Relaxed structures from a DFT study of Se on Si's site at the 30° Shockley partial in Si (Fd-3m)

They can include metastable forms and reference structures, such as a clean host or a free molecule. Learned potentials proposed many of the starting structures, and made any amorphous part.

The defect in the dipole's cell (SeSi575), relaxed in r2SCAN:
576
Lattice="20.5541 -18.8822 0.9265 19.5229 18.8822 -0.7957 0 0 15.3992" pbc="T T T"
Si 11.984 6.651 -0.265
Si 11.992 9.031 -0.311
Si 27.567 9.82 -0.275
Si 25.382 6.666 -0.176
Si 25.362 9.015 -0.189
Si 14.233 9.81 -0.2
Si 14.258 12.178 -0.181
Si 16.549 3.532 -0.078
Si 23.221 3.528 -0.06
Si 16.499 5.888 -0.146
Si 23.171 5.881 -0.122
Si 18.724 6.667 -0.119
Si 18.707 9.023 -0.138
Si 20.93 9.805 -0.135
Si 20.94 12.162 -0.11
Si 23.159 12.947 -0.137
Si 16.501 12.955 -0.119
Si 16.559 15.314 -0.051
Si 23.195 15.304 -0.072
Si 21.014 2.739 -0.035
Si 18.802 16.107 -0.025
Si 12.379 -0.411 0.143
Si 18.91 -0.399 0.093
Si 25.488 -0.429 0.116
Si 14.55 0.389 0.074
Si 21.114 0.385 0.08
Si 23.503 -3.554 0.239
Si 19.044 -2.753 0.19
Si 27.63 0.383 0.154
Si 12.421 -2.779 0.266
Si 25.719 -2.767 0.291
Si 28.082 -6.666 0.422
Si 10.287 -6.037 0.43
Si 10.283 -3.729 0.433
Si 8.048 -6.73 0.548
Si 30.319 -5.851 0.525
Si 30.333 -3.461 0.502
Si 5.878 -2.773 0.665
Si 32.605 -2.715 0.824
Si 5.956 -0.392 0.842
Si 3.793 0.409 0.93
Si 39.545 -0.407 1.049
Si 37.349 0.397 1.091
Si 4.065 2.764 1.157
Si 6.333 3.529 1.242
Si 32.807 -0.371 1.251
Si 6.377 5.894 1.321
Si 33.11 3.602 1.413
Si 33.129 5.941 1.464
Si 8.626 6.646 1.524
Si 30.9 2.859 1.621
Si 28.701 6.697 1.584
Si 28.689 9.04 1.615
Si 10.876 9.836 1.59
Si 9.187 -0.625 1.714
Si 10.95 2.694 1.684
Si 13.136 5.88 1.687
Si 26.502 5.885 1.735
Si 15.358 9.029 1.739
Si 24.253 9.797 1.746
Si 13.174 3.517 1.768
Si 26.547 3.528 1.79
Si 19.841 5.88 1.816
Si 15.367 6.668 1.763
Si 22.058 6.663 1.803
Si 22.037 9.015 1.787
Si 17.59 9.809 1.784
Si 24.254 12.146 1.77
Si 17.608 12.168 1.808
Si 19.838 12.952 1.824
Si 17.676 2.743 1.872
Si 24.341 2.74 1.865
Si 19.893 3.525 1.879
Si 19.89 15.309 1.892
Si 22.115 16.106 1.876
Si 15.593 -0.4 2.049
Si 22.215 -0.406 2.026
Si 28.808 -0.395 2.015
Si 11.246 0.368 2.04
Si 17.798 0.39 2.016
Si 24.4 0.387 2.013
Si 17.963 -16.117 2.077
Si 20.189 -15.322 2.067
Si 20.238 -12.964 2.143
Si 20.164 -3.541 2.128
Si 15.722 -2.755 2.134
Si 22.377 -2.758 2.143
Si 15.818 -12.162 2.192
Si 22.468 -12.181 2.166
Si 15.817 -9.813 2.223
Si 22.483 -9.822 2.199
Si 18.033 -9.03 2.19
Si 18.008 -6.678 2.183
Si 24.701 -6.684 2.236
Si 13.568 -5.909 2.24
Si 20.224 -5.895 2.178
Si 13.525 -3.555 2.193
Si 26.889 -3.537 2.247
Si 11.385 -9.071 2.338
Si 24.715 -9.045 2.252
Si 26.932 -5.898 2.319
Si 9.17 -2.885 2.324
Si 29.115 -2.72 2.344
Si 30.879 0.604 2.255
Si 29.2 -9.854 2.412
Si 11.373 -6.732 2.365
Si 31.452 -6.665 2.482
Si 6.941 -5.956 2.491
Si 6.961 -3.618 2.54
Si 33.701 -5.907 2.662
Si 33.747 -3.542 2.733
Si 7.258 0.365 2.693
Si 36.015 -2.773 2.808
Si 2.724 -0.407 2.845
Si 0.535 0.399 2.889
Si 36.289 -0.417 3.014
Si 34.122 0.385 3.094
Si 7.479 2.706 3.15
Si 34.2 2.764 3.287
Si 32.026 6.714 3.409
Si 9.748 3.433 3.54
Si 29.79 3.713 3.513
Si 9.753 5.824 3.483
Si 29.785 6.022 3.525
Si 11.994 9.028 3.542
Si 11.988 6.648 3.585
Si 27.58 9.809 3.566
Si 14.317 2.737 3.736
Si 27.653 2.765 3.72
Si 16.494 5.883 3.706
Si 23.178 5.882 3.727
Si 18.721 6.665 3.733
Si 25.39 6.67 3.668
Si 18.706 9.022 3.712
Si 25.368 9.02 3.659
Si 14.232 9.812 3.652
Si 20.93 9.806 3.715
Si 14.256 12.181 3.673
Si 20.945 12.164 3.739
Si 23.168 12.949 3.711
Si 16.499 12.953 3.736
Si 21.02 2.741 3.814
Si 16.543 3.526 3.777
Si 23.229 3.528 3.786
Si 16.553 15.312 3.807
Si 23.217 15.308 3.773
Si 18.793 16.106 3.83
Si 18.93 -0.397 3.945
Si 25.516 -0.403 3.948
Si 21.124 0.389 3.939
Si 27.689 0.401 3.893
Si 21.278 -16.116 3.984
Si 16.885 -15.315 4.026
Si 23.52 -15.322 4.015
Si 19.047 -2.751 4.042
Si 14.439 0.387 3.958
Si 16.916 -12.959 4.098
Si 23.576 -12.963 4.093
Si 19.136 -12.173 4.077
Si 19.143 -9.817 4.112
Si 21.366 -9.035 4.121
Si 21.345 -6.679 4.111
Si 16.898 -5.894 4.108
Si 23.57 -5.9 4.145
Si 16.842 -3.541 4.06
Si 23.517 -3.544 4.085
Si 12.414 -2.775 4.124
Si 25.737 -2.75 4.134
Si 12.226 -0.429 4.05
Si 25.818 -12.189 4.163
Si 12.506 -9.837 4.234
Si 25.843 -9.821 4.19
Si 14.711 -9.031 4.158
Si 14.689 -6.682 4.154
Si 28.083 -9.042 4.309
Si 28.091 -6.662 4.268
Si 10.244 -5.916 4.286
Si 10.224 -3.555 4.297
Si 30.346 -3.459 4.315
Si 8.045 -6.727 4.396
Si 30.33 -5.845 4.368
Si 5.919 -2.792 4.507
Si 6.134 -0.43 4.63
Si 32.634 -2.734 4.653
Si 3.928 0.391 4.734
Si 30.936 0.607 4.718
Si 39.513 -0.408 4.933
Si 32.997 -0.401 4.995
Si 37.328 0.397 4.985
Si 4.086 2.755 4.996
Si 6.348 3.52 5.075
Si 33.14 3.614 5.234
Si 6.386 5.888 5.162
Si 30.938 2.87 5.34
Si 33.141 5.951 5.309
Si 8.631 6.647 5.369
Si 10.876 9.843 5.44
Si 10.922 2.681 5.549
Si 13.126 5.871 5.542
Si 28.69 6.737 5.481
Si 28.684 9.068 5.488
Si 13.157 3.503 5.624
Si 26.539 3.548 5.642
Si 26.499 5.901 5.592
Si 15.361 6.661 5.614
Si 15.356 9.024 5.588
Si 22.037 9.015 5.636
Si 17.59 9.805 5.634
Si 24.253 9.795 5.596
Si 24.25 12.144 5.625
Si 28.998 -0.358 5.728
Si 17.683 2.746 5.721
Si 24.343 2.745 5.72
Si 19.9 3.528 5.729
Si 19.844 5.882 5.665
Si 22.061 6.663 5.652
Si 17.612 12.164 5.657
Si 19.842 12.951 5.672
Si 19.897 15.309 5.736
Si 22.125 16.107 5.717
Si 17.961 -16.115 5.935
Si 20.188 -15.317 5.923
Si 15.625 -0.4 5.862
Si 22.242 -0.402 5.88
Si 17.819 0.394 5.851
Si 24.438 0.392 5.865
Si 20.238 -12.96 5.996
Si 15.828 -12.154 6.038
Si 22.467 -12.173 6.018
Si 22.487 -9.814 6.049
Si 18.038 -9.025 6.042
Si 18.012 -6.673 6.036
Si 20.228 -5.891 6.03
Si 13.531 -3.555 6.043
Si 20.171 -3.537 5.978
Si 15.728 -2.753 5.978
Si 22.387 -2.755 5.991
Si 11.089 0.349 5.99
Si 15.822 -9.806 6.073
Si 24.72 -9.033 6.102
Si 24.714 -6.67 6.083
Si 13.574 -5.907 6.083
Si 26.92 -3.512 6.086
Si 11.387 -9.066 6.163
Si 11.378 -6.73 6.166
Si 26.949 -5.879 6.163
Si 29.157 -2.689 6.16
Si 29.202 -9.852 6.26
Si 31.449 -6.657 6.331
Si 6.936 -5.961 6.346
Si 9.143 -2.874 6.302
Si 6.943 -3.623 6.419
Si 33.697 -5.9 6.517
Si 33.741 -3.534 6.592
Si 2.785 -0.406 6.646
Si 7.091 0.394 6.647
Si 36.005 -2.766 6.665
Si 0.596 0.399 6.704
Si 36.203 -0.403 6.892
Si 9.141 -0.622 6.96
Si 34.014 0.423 6.972
Si 7.448 2.724 7.021
Si 34.174 2.785 7.14
Si 29.845 3.587 7.323
Si 9.745 5.832 7.337
Si 32.033 6.723 7.256
Si 9.732 3.443 7.396
Si 29.825 5.936 7.356
Si 11.983 6.654 7.438
Si 11.991 9.036 7.394
Si 27.565 9.828 7.423
Si 25.384 6.67 7.524
Si 25.363 9.019 7.512
Si 14.233 9.811 7.501
Si 14.259 12.178 7.519
Si 14.33 2.738 7.582
Si 27.671 2.77 7.555
Si 16.549 3.534 7.624
Si 23.232 3.528 7.641
Si 16.499 5.89 7.555
Si 23.175 5.881 7.58
Si 18.724 6.669 7.583
Si 18.707 9.025 7.564
Si 20.931 9.806 7.566
Si 20.94 12.163 7.592
Si 23.16 12.947 7.564
Si 16.502 12.954 7.582
Si 23.194 15.304 7.629
Si 27.849 0.423 7.658
Si 21.023 2.74 7.667
Si 16.563 15.313 7.651
Si 18.805 16.108 7.675
Si 21.295 -16.115 7.827
Si 12.375 -0.411 7.845
Si 18.925 -0.396 7.802
Si 25.639 -0.391 7.76
Si 14.544 0.39 7.779
Si 21.137 0.388 7.794
Si 16.873 -15.314 7.879
Si 23.533 -15.323 7.855
Si 16.915 -12.956 7.949
Si 23.583 -12.963 7.937
Si 19.136 -12.171 7.929
Si 16.841 -3.535 7.911
Si 23.534 -3.533 7.931
Si 19.049 -2.749 7.892
Si 25.825 -12.191 8.007
Si 19.147 -9.814 7.962
Si 25.846 -9.822 8.037
Si 14.709 -9.029 8.008
Si 21.371 -9.03 7.971
Si 14.683 -6.68 8.006
Si 21.356 -6.672 7.96
Si 16.894 -5.889 7.96
Si 23.582 -5.891 7.992
Si 12.42 -2.778 7.967
Si 25.761 -2.741 7.972
Si 12.495 -9.815 8.084
Si 28.092 -6.656 8.116
Si 10.287 -6.035 8.13
Si 10.282 -3.727 8.133
Si 28.085 -9.038 8.158
Si 8.046 -6.724 8.248
Si 30.327 -5.832 8.217
Si 30.341 -3.44 8.159
Si 5.878 -2.775 8.366
Si 32.617 -2.715 8.512
Si 5.952 -0.393 8.544
Si 3.789 0.409 8.633
Si 39.566 -0.407 8.75
Si 37.381 0.398 8.793
Si 32.905 -0.372 8.885
Si 4.065 2.764 8.857
Si 6.333 3.531 8.942
Si 6.377 5.896 9.021
Si 33.131 3.617 9.106
Si 33.144 5.954 9.159
Si 8.626 6.651 9.224
Si 30.91 2.927 9.271
Si 28.702 6.729 9.29
Si 28.687 9.064 9.319
Si 10.872 9.853 9.292
Si 9.184 -0.625 9.416
Si 10.949 2.695 9.384
Si 13.135 5.882 9.387
Si 26.511 5.9 9.438
Si 15.356 9.032 9.44
Si 24.254 9.797 9.448
Si 13.172 3.518 9.468
Si 26.556 3.544 9.486
Si 19.843 5.881 9.516
Si 15.366 6.67 9.464
Si 22.06 6.663 9.504
Si 22.038 9.016 9.487
Si 17.589 9.811 9.485
Si 24.254 12.146 9.472
Si 17.607 12.17 9.511
Si 19.837 12.954 9.526
Si 28.919 -0.369 9.632
Si 17.679 2.744 9.571
Si 24.361 2.745 9.568
Si 19.897 3.526 9.578
Si 19.887 15.311 9.594
Si 22.113 16.107 9.578
Si 15.595 -0.399 9.749
Si 22.305 -0.397 9.715
Si 11.242 0.368 9.741
Si 17.801 0.392 9.716
Si 24.526 0.395 9.691
Si 30.984 0.662 9.747
Si 17.973 -16.115 9.775
Si 20.196 -15.318 9.765
Si 20.243 -12.96 9.843
Si 20.182 -3.531 9.825
Si 15.724 -2.753 9.833
Si 22.402 -2.75 9.836
Si 15.83 -12.151 9.889
Si 22.472 -12.176 9.865
Si 15.826 -9.803 9.921
Si 22.489 -9.815 9.898
Si 18.041 -9.022 9.889
Si 18.018 -6.669 9.881
Si 24.713 -6.671 9.933
Si 13.57 -5.904 9.94
Si 20.236 -5.886 9.876
Si 13.526 -3.551 9.893
Si 26.914 -3.516 9.935
Si 11.389 -9.062 10.039
Si 24.722 -9.035 9.95
Si 26.946 -5.881 10.014
Si 9.169 -2.885 10.025
Si 29.14 -2.696 10.016
Si 29.2 -9.847 10.112
Si 11.375 -6.725 10.065
Si 31.447 -6.641 10.183
Si 6.942 -5.958 10.194
Si 6.96 -3.619 10.242
Si 33.701 -5.9 10.36
Si 33.749 -3.537 10.429
Si 7.255 0.365 10.394
Si 36.017 -2.768 10.508
Si 2.719 -0.406 10.552
Si 0.53 0.399 10.6
Si 36.305 -0.415 10.705
Si 34.139 0.382 10.788
Si 7.478 2.706 10.85
Si 34.202 2.76 10.986
Si 32.04 6.723 11.107
Si 9.747 3.434 11.239
Si 29.816 3.742 11.197
Si 9.752 5.826 11.182
Si 29.798 6.043 11.22
Si 11.991 9.034 11.241
Si 11.986 6.652 11.284
Si 27.583 9.808 11.277
Si 14.317 2.737 11.434
Si 27.682 2.814 11.427
Si 16.494 5.884 11.405
Si 23.183 5.881 11.427
Si 18.72 6.666 11.432
Si 25.395 6.669 11.372
Si 18.706 9.023 11.412
Si 25.369 9.02 11.362
Si 14.23 9.817 11.353
Si 20.93 9.807 11.415
Si 14.252 12.186 11.374
Si 20.945 12.164 11.439
Si 23.168 12.95 11.412
Si 16.494 12.957 11.438
Si 27.799 0.463 11.503
Si 21.026 2.741 11.512
Si 16.543 3.526 11.474
Si 23.235 3.527 11.485
Si 16.547 15.316 11.51
Si 23.215 15.308 11.474
Si 18.787 16.107 11.532
Si 18.954 -0.396 11.63
Si 21.158 0.389 11.617
Si 21.277 -16.115 11.686
Si 16.885 -15.314 11.719
Si 23.519 -15.321 11.716
Si 19.055 -2.749 11.737
Si 12.225 -0.429 11.749
Si 25.616 -0.384 11.677
Si 14.437 0.387 11.655
Si 16.921 -12.957 11.796
Si 23.576 -12.962 11.793
Si 19.139 -12.17 11.776
Si 19.147 -9.813 11.811
Si 21.371 -9.029 11.82
Si 21.353 -6.672 11.81
Si 16.903 -5.89 11.807
Si 23.581 -5.891 11.843
Si 16.847 -3.538 11.757
Si 23.532 -3.532 11.785
Si 12.414 -2.775 11.824
Si 25.759 -2.74 11.825
Si 25.818 -12.185 11.863
Si 12.513 -9.83 11.933
Si 25.843 -9.817 11.889
Si 14.717 -9.025 11.857
Si 14.693 -6.677 11.853
Si 28.083 -9.033 12.009
Si 28.092 -6.65 11.968
Si 10.244 -5.917 11.988
Si 10.224 -3.555 11.997
Si 30.341 -3.406 12.019
Si 8.046 -6.728 12.102
Si 30.323 -5.811 12.077
Si 31.019 0.687 12.106
Si 5.918 -2.793 12.209
Si 6.133 -0.43 12.332
Si 32.638 -2.725 12.35
Si 3.926 0.391 12.438
Si 39.49 -0.406 12.643
Si 32.967 -0.394 12.664
Si 37.296 0.396 12.699
Si 4.084 2.756 12.697
Si 6.347 3.52 12.775
Si 33.144 3.62 12.928
Si 6.385 5.889 12.862
Si 30.961 2.849 12.997
Si 33.148 5.953 13.009
Si 8.63 6.648 13.068
Si 10.873 9.847 13.138
Si 10.922 2.681 13.248
Si 13.126 5.871 13.239
Si 28.701 6.711 13.191
Si 28.689 9.05 13.196
Si 13.158 3.502 13.321
Si 26.503 5.892 13.295
Si 15.36 6.662 13.313
Si 22.061 6.662 13.349
Si 15.355 9.025 13.287
Si 22.037 9.015 13.335
Si 17.589 9.805 13.333
Si 24.253 9.795 13.296
Si 24.25 12.143 13.324
Si 17.683 2.745 13.417
Si 24.339 2.743 13.423
Si 19.899 3.527 13.424
Si 26.538 3.536 13.352
Si 19.844 5.881 13.362
Si 17.61 12.165 13.356
Si 19.84 12.952 13.371
Si 19.895 15.31 13.436
Si 22.123 16.107 13.417
Si 17.825 0.392 13.535
Si 17.951 -16.117 13.634
Si 20.18 -15.32 13.624
Si 15.629 -0.401 13.553
Si 22.243 -0.403 13.569
Se 28.977 -0.335 13.598
Si 24.439 0.39 13.557
Si 20.234 -12.963 13.696
Si 15.832 -12.151 13.735
Si 22.463 -12.176 13.718
Si 22.483 -9.817 13.749
Si 18.04 -9.023 13.741
Si 18.013 -6.672 13.735
Si 20.229 -5.891 13.728
Si 13.532 -3.557 13.741
Si 20.171 -3.537 13.675
Si 15.729 -2.755 13.674
Si 22.387 -2.755 13.688
Si 11.091 0.349 13.689
Si 15.825 -9.804 13.772
Si 24.716 -9.039 13.802
Si 24.704 -6.677 13.786
Si 13.574 -5.91 13.782
Si 26.877 -3.525 13.798
Si 11.388 -9.072 13.864
Si 11.378 -6.735 13.867
Si 26.94 -5.892 13.868
Si 29.116 -2.79 13.912
Si 29.201 -9.851 13.959
Si 31.444 -6.651 14.03
Si 6.936 -5.961 14.048
Si 9.143 -2.874 14.002
Si 6.944 -3.623 14.12
Si 33.691 -5.895 14.22
Si 33.732 -3.529 14.295
Si 2.778 -0.406 14.348
Si 7.095 0.394 14.345
Si 35.992 -2.762 14.368
Si 0.585 0.398 14.407
Si 36.129 -0.395 14.603
Si 9.144 -0.622 14.659
Si 33.913 0.428 14.694
Si 7.449 2.724 14.72
Si 34.154 2.785 14.843
Si 29.852 3.481 15.025
Si 9.746 5.831 15.035
Si 32.022 6.699 14.955
Si 9.733 3.443 15.095
Si 29.827 5.859 15.059
Si 14.33 2.737 15.28
Si 27.65 2.721 15.265
Si 21.289 -16.116 15.527
Si 16.859 -15.32 15.58
Si 23.529 -15.325 15.556
Si 16.906 -12.963 15.649
Si 23.58 -12.965 15.637
Si 19.128 -12.178 15.629
Si 16.836 -3.54 15.61
Si 25.822 -12.195 15.707
Si 19.141 -9.821 15.662
Si 25.842 -9.826 15.737
Si 14.702 -9.041 15.707
Si 21.363 -9.039 15.671
Si 14.678 -6.689 15.705
Si 21.343 -6.684 15.661
Si 16.889 -5.895 15.658
Si 23.566 -5.907 15.695
Si 12.488 -9.833 15.784
Si 28.081 -9.046 15.858
